DFT results

Within HSE06, the (010) surface of CuBSe2 in Pna21 (3.7 Å film) is found to have a computed band gap of 2.18 eV.
Within HSE06, a thin film exposing the (001) face of magnesium yttrium selenide MgY2Se3 (thickness ≈ 9 Å, indices referred to the ordered cell, Lu substituted for the outermost Y) is found to have a computed band gap of 0.00 eV.
The (11-20) face of rubidium lithium iridium hydride Rb2LiIrH6 in P-3m1 (film thickness 11.8 Å) was studied in HSEsol+SOC, where its computed band gap equals 3.14 eV.
Within HSE06, the (110) surface of Ag9Cu in Pmmm (6.9 Å film) is found to have a computed band gap of 0.00 eV.